4H-SiC (10-10) surface, 10.7 Å film, hydrogen-capped by PBE => ionization potential 5.00 eV
PtNiSi2 (Pmc21, orthorhombic) by PBE => energy of formation -0.59 eV per atom
As2Te3 (C2/m, monoclinic), free-standing 2D crystal, 3 layers by PBE+D3(BJ) => electron affinity 4.23 eV
NbAs (110) surface (I41md, tetragonal), 6.1 Å film by SevenNet-0 (machine-learned potential) => surface energy 1.39 J/m²
Rh3Co2Al5 (100) surface (C2/m, monoclinic), 12.0 Å film by r2SCAN => work function 4.52 eV
alpha-PtO2 (P-3m1, trigonal), free-standing 2D crystal, 2 layers by revTPSS => electron affinity 5.33 eV
Pb2SSe (11-20) surface (R-3m, rhombohedral), 6.4 Å film by PBE (remark: doubtful: it includes the strain energy of another functional's geometry) => surface energy 0.57 J/m²
MoAsF (R3m, rhombohedral) by HSE06 => calculated smallest direct gap 2.167 eV
PtNi3GeSi (P3m1, trigonal), Pd dopant on a Pt site (10-fold site), 16.7% Pd by r2SCAN => density of states within about 0.4 eV of the Fermi level 0.454 states/eV per atom
Cd2ZnCl6 (C2/m, monoclinic), free-standing 2D crystal, 1 layer by PBE+D3(BJ) => mean distance to the nearest neighbour 2.552 Å, height between the outermost atoms 2.985 Å, lattice constant a 3.744 Å, lattice constant b 19.55 Å
K2NiF4-type Sr2VO4 (001) surface, 12.8 Å film by PBE => density of states within about 0.2 eV of the Fermi level 0.374 states/eV per atom, spin polarisation near the Fermi level 84.36 %, largest spin moment on one atom 0.731 μB
Sc2InY2N5 (010) surface (Immm, orthorhombic), 9.3 Å film by PBEsol => surface energy 1.08 J/m²